First-principles data

At the PET-OMat-S (machine-learned potential) level, cubic Hf₂IrRh [#225] shows an E_form of -0.89 eV atom⁻¹.
At the rVV10 level, P2S3 [P-1] shows a calculated band gap E_g of 1.68 eV.
At the DFT (r2SCAN) level, hexagonal AlC₂InZr₄ [#187] shows an ab-plane electron-phonon resistivity at room temperature of 13.85 uOhm cm, a phonon-limited resistivity along the c axis at room temperature of 84.05 uOhm cm, an e-ph coupling constant of 0.234 and an electron mean free path at room temperature of 10.90 nm.
At the hybrid DFT (HSE06) level, tetragonal Ga₄MgV₂ [#139] shows a calculated band gap E_g of 0.00 eV.
At the DFT (LDA) level, orthorhombic Al₃Mo₂PtW₂ [#35] (remark: doubtful: it includes the strain energy of another functional's geometry) shows an E_form of -0.16 eV atom⁻¹.
At the DFT-PBEsol level, LaZr3 [Cmmm] shows an E_form of 0.17 eV atom⁻¹.
According to PET-MAD-S 1.6 (machine-learned potential), cubic AuPdSnZr [#216] has a mean atomic volume of 18.8 A^3/atom.
At the hybrid DFT (HSE06) level, orthorhombic Ga₅ZnZr₂ [#65] (remark: without LO-TO splitting) shows a highest optical phonon frequency at Γ of 252 cm⁻¹.
According to HISS+SOC, tetragonal AsCsK₂O₄ [#121] (under 5 GPa pressure) has a calculated band gap E_g of 6.71 eV.
At the MACE-MPA-0 (machine-learned potential) level, CrB2 [R-3m] shows a lowest optical phonon frequency at Γ (imaginary shown as negative) of 246.9 cm⁻¹.
At the vdW-DF2 level, hexagonal AuLaSi [#186] shows an average DOS within approximately ±0.2 eV of the Fermi level of 0.457 states/eV per atom.
According to HSEsol, tetragonal AsBi₂PRb₄Sr₄ [#107] (cell parameters taken from Cs₄Sr₄AsPBi₂) has a calculated band gap E_g of 1.19 eV.
At the DFT (r2SCAN) level, tetragonal ScY₂Zn [#99] shows an in-plane ρλ product of 21.68 10⁻¹⁶ Ω m² and a ρ_0 × λ (∥ c) of 38.06 10⁻¹⁶ Ω m².
According to DFT (r2SCAN), hexagonal aluminium diboride [#191] has a mean atomic volume of 8.5 A^3/atom.
At the r²SCAN+D3(BJ)-ATM level, orthorhombic BaI₂O₄ [#68] shows a mean atomic volume of 20.8 A^3/atom.
According to GW (G₀W₀@PBE), rock-salt sodium bromide has a calculated band gap E_g of 6.83 eV. In the lab, it shows a band gap of 7.7 eV (single crystal).